Computed values

## clean RuAl(110) slab, surface Ru atom (bonded to 6 Al and 4 Ru, and to 2 C of the adsorbate; 0.2 Å above the adsorbate-free surface's top heavy atom) beside intact adsorbed tricarbonyl(2,3-dimethylbutadiene)ruthenium, coverage 1.00 per nm²
RPBE ΔSCF on r²SCAN+rVV10 geometries results
remark: its lab check passed, but had no case like this; its calibration, in a metal, may not carry over; at best metastable, as a reacted form is lower
core-level Ru 3d5/2 binding energy (from the Fermi level, calibrated to one measured line): 279.26 eV

## pristine Ru(0001), surface Ru atom (bonded to 9 Ru, and to O of the adsorbate; 0.1 Å above the adsorbate-free surface's top heavy atom) beside intact adsorbed acetic acid, coverage 0.99 per nm²
PBEsol ΔSCF on r²SCAN+rVV10 geometries results
core-level Ru 3d5/2 binding energy (from the Fermi level, calibrated to one measured line): 279.89 eV
core-level Ru 3d5/2 binding-energy shift (relative to the substrate's own line): -0.10 eV